DFT results

We ran GGA-PBEsol on K2AcSbS4 in P2/m (remark: without LO-TO splitting) and found that its highest optical phonon frequency at Γ is 258 cm⁻¹.

We ran HSE on InLaNSc2 in #123 and found that its cell volume per atom is 21.1 Å³/atom.

When HgLi2Se2SiTe2 in #42 is calculated with PBEsol+D3(BJ), the cell volume per atom is 25.5 Å³/atom.

We ran HSE on AsAuCa2 in #160 and found that its calculated band gap E_g is 0.60 eV.

When GeHfIrLi in #216 is calculated with GGA-PBEsol, the ε(0) is 26.9.

We ran r²SCAN on Al3Pd2Y in #191 (+3% biaxial (10-10) strain at constant perpendicular cell length) and found that its average DOS within approximately ±0.2 eV of the Fermi level is 0.405 states/eV per atom, its E(ε) − E(0) is 27.97 meV atom⁻¹ and its half-trace of the in-plane stress tensor (compression negative) is 7.919 GPa.

When Mn2PtW in #123 is calculated with optB88-vdW, the formation energy per atom is -0.12 eV/atom.

We ran r²SCAN on BaCaGa in #107 and found that its intrinsic resistivity at 300 K is 46.7 μΩ-cm.